First-principles data

ordered Hf0.5Zr0.5Cl4 in P2, no. 3, -0.75% (001) biaxial strain by r2SCAN+D3(BJ) -> energy relative to the unstrained cell 0.646 meV/atom, mean in-plane stress, positive in tension -0.314 GPa